Computed values

| Formula | Space group | System | Theory | Remark | Result | observed |
|---|---|---|---|---|---|---|
| La2Ti2O7 pyrochlore | - | Ce on the La site, 1 of 8 replaced | r2SCANh | - | computed widest gap near the Fermi level 2.786 eV; computed gap between filled and empty levels 1.219 eV; net spin moment of the cell 1 μB; largest spin moment on one atom 0.909 μB | undoped La2Ti2O7 (monoclinic perovskite, P21): band gap = 3.8 eV |
| TaWO4 | Cmmm | (010) surface, 14.2 Å film | DFT (LDA) | doubtful | density of states within about 0.2 eV of the Fermi level 0.448 states/eV per atom | - |
| TiNbRu2 | P4/mmm, no. 123 | (1 1 0) facet, film thickness 4.3 Å | DFT-PBE | doubtful: it includes the strain energy of another functional's geometry | surface energy 2.13 J/m² | - |
| WMo2AlN4 | Cm, no. 8 | - | DFT-PBE | - | bulk modulus 126 GPa | - |
| LiFe2ZnAs2 | P4mm, no. 99 | - | WC | - | density of states within about 0.4 eV of the Fermi level 0.626 states/eV per atom | - |
| Ga3Al2BAsSb5 | Cm, no. 8 | - | PBE+D3 | doubtful: it includes the strain energy of another functional's geometry | formation energy -0.03 eV per atom | - |
| wurtzite AlAs | P63mc, no. 186 | (11-20) facet, film thickness 10.0 Å | rSCAN | - | ionization energy 5.77 eV | AlAs (F-43m): ionisation energy = 6 eV |
| RbBa2PCl2 | P-6m2, no. 187 | (11-20) facet, film thickness 4.5 Å | PBE0@PBE | - | computed smallest direct gap 2.460 eV | - |
| ordered TiS1.5Se0.5 | P3m1, no. 156 | neutral vacancy on the S sublattice (site 3 of 3), 24-atom host supercell | r2SCAN+D3(BJ) | doubtful | density of states within about 0.4 eV of the Fermi level 0.423 states/eV per atom | - |
| Nb2WCrN2 | P4mm, no. 99 | neutral Nb-on-W antisite, 24-site supercell, all Δμ = 0 relative to the elemental phases | PW91 | doubtful: it includes the strain energy of another functional's geometry | formation energy -0.16 eV | - |
| ordered Mg0.25Zn0.75O | Amm2, no. 38 | (0 1 0) facet, film thickness 11.9 Å | DFT (LDA) | doubtful: it includes the strain energy of another functional's geometry | surface energy 2.95 J/m² | - |
| GaAl4Sb5 | Imm2 | (100) surface, 6.5 Å film | DFT-r2SCAN | - | electron affinity 4.81 eV | - |